DFT results

Calculations on monoclinic Au₂Sc₂O₃Se₃ (C2) with GGA-PBEsol (remark: doubtful: the gap is so narrow that the bands may be crossed or inverted) yield a theoretical smallest valence-to-conduction band gap at the same k-point of 0.468 eV. With MACE-MPA-0 (machine-learned potential), we obtain for monoclinic Si₂GeO₆ (C2) (+0.8% equibiaxial strain in (010)) a frequency of the lowest Γ-point optical mode (negative values denote imaginary frequencies) of 110.8 cm-1. Calculations on monoclinic Cr₂PbAgF₉ (C2/c) with PBE+U yield a volume per atom of 14.1 Å³ per atom. With GW (G₀W₀@PBE), we obtain for cubic CdKF₃ (Pm3̄m) a theoretical smallest valence-to-conduction band gap at the same k-point of 7.582 eV. With r²SCAN, we obtain for stage-1 RbC₈ a cell parameter a of 4.956 Å, a b-axis length of 8.584 Å, a c-axis lattice parameter of 22.56 Å, a crystal density of 2.513 g/cm^3, an average nearest-neighbor distance of 1.621 Å and a smallest first-neighbour distance of rubidium of 3.162 Å. In the lab, it shows a = 4.95, c = 22.78 Å (on the paper's own axes). Calculations on orthorhombic Ti₂AlLiO₆ (Pmm2) with GGA-PBE (remark: doubtful: the cells may differ in a second way, such as a distortion that only some of them made, so their differences needn't come from the stated change) yield a hole effective mass (harmonic mean over directions) of 3.660 m_0. With HSE03, we obtain for CuScSiO4 (I212121) (at 3 GPa) a theoretical smallest valence-to-conduction band gap at the same k-point of 2.925 eV. Calculations on monoclinic GaIn₅P₂Sb₄ (Cm) with PET-MAD-S 1.6+D3(BJ) (machine-learned potential) yield an arithmetic mean of the Voigt and Reuss shear moduli of 24.00 GPa, a VRH Young's modulus of 62.25 GPa, a Poisson's ratio (Voigt–Reuss–Hill average) of 0.297, a Vickers hardness (empirical model) of 3.624 GPa, an aggregate compressional wave velocity VP of 3.896 km s⁻¹ and a transverse sound velocity vt of the polycrystalline aggregate of 2.095 km s⁻¹.